First-principles data

Formula; Symmetry; System; Theory; Result
hexagonal Ta5N6; P63/mcm; Be in an interstitial position; DFT-r2SCAN; "Bader charge on Be 1.74 e; μ(Be) 0 μ_B; relaxation volume 2.2 Å³; shortest Be-N interatomic distance 1.71 Å"
Ni3Si; Pm-3m; interstitial Be; DFT-r2SCAN; "Bader charge on Be 1.48 e; μ(Be) 0 μ_B; relaxation volume 12.5 Å³; shortest Be-Ni interatomic distance 1.91 Å; shortest Be-Si interatomic distance 2.13 Å"
cubic Ta; Im-3m; vacancy-mediated Be diffusion, substitutional on the Ta site, paired with V_Ta; DFT-r2SCAN; "Bader atomic charge of beryllium in the transition-state configuration 0.26 e; μ(Be) at the transition state 0 μ_B; transition-state relaxation volume -12.9 Å³; shortest Be-Ta interatomic distance at the saddle point 2.69 Å"
zincblende GaAs; F-43m; Si–Be defect pair (Si_{Ga}–Be_{Ga}), charge 0, atom: Be with 4 As at 2.28 to 2.34 Å, part of the defect; DFT-r2SCAN; ground-state Bader charge of Be 1.54 e
TaC; Fm-3m; Be migration by the vacancy mechanism, on Ta's site, paired with a vacancy of Ta; DFT-r2SCAN; "Bader charge on Be in the most stable configuration 1.71 e; Be magnetic moment in the lowest-energy configuration 0 μ_B; defect relaxation volume in the ground state -4.5 Å³; closest Be-C contact in the lowest-energy structure 1.86 Å"
trigonal Nb2N; P-31m; Be in an interstitial position; DFT-r2SCAN; "Bader charge on Be 0.41 e; μ(Be) 0 μ_B; relaxation volume 7.8 Å³; shortest Be-Nb interatomic distance 2.25 Å; shortest Be-N interatomic distance 2.58 Å"
IrO2; P42/mnm; Be on Ir's site; DFT-r2SCAN; "Bader charge on Be 1.79 e; μ(Be) 0 μ_B; relaxation volume -6.8 Å³; shortest Be-O interatomic distance 1.66 Å"